{"formula": "interface of SrGeO3 with La0.5Bi0.5AlO3, coherently strained to (001)-oriented La0.5Bi0.5AlO3", "xc": "a dielectric-dependent hybrid + spin-orbit coupling", "remark": "this method failed a lab check: barrier for electrons", "conduction band offset (La0.5Bi0.5AlO3 relative to SrGeO3) [eV]": 1.99}
{"formula": "interface of GaSb with InAs0.9375Sb0.0625, coherently strained to (001)-oriented InAs", "xc": "HSE06 + spin-orbit coupling", "conduction band offset (InAs0.9375Sb0.0625 relative to GaSb) [eV]": -0.900, "valence band offset (GaSb relative to InAs0.9375Sb0.0625) [eV]": 0.501, "calculated band gap of GaSb [eV]": 0.610, "calculated band gap of InAs0.9375Sb0.0625 [eV]": 0.212}
{"formula": "interface of GaAs0.625P0.375 with Al0.5Ga0.5As0.8125Sb0.1875, coherently strained to (001)-oriented GaAs", "xc": "HSE06 + spin-orbit coupling", "conduction band offset (Al0.5Ga0.5As0.8125Sb0.1875 relative to GaAs0.625P0.375) [eV]": 0.0873, "valence band offset (GaAs0.625P0.375 relative to Al0.5Ga0.5As0.8125Sb0.1875) [eV]": -0.182, "calculated band gap of GaAs0.625P0.375 [eV]": 1.62, "calculated band gap of Al0.5Ga0.5As0.8125Sb0.1875 [eV]": 1.52}
{"formula": "interface of InAs0.375P0.625 with In0.8125Al0.1875As0.75P0.25, coherently strained to (001)-oriented InP", "xc": "HSE06 + spin-orbit coupling", "conduction band offset (In0.8125Al0.1875As0.75P0.25 relative to InAs0.375P0.625) [eV]": 0.0768, "valence band offset (InAs0.375P0.625 relative to In0.8125Al0.1875As0.75P0.25) [eV]": -0.0466, "calculated band gap of InAs0.375P0.625 [eV]": 0.956, "calculated band gap of In0.8125Al0.1875As0.75P0.25 [eV]": 0.986}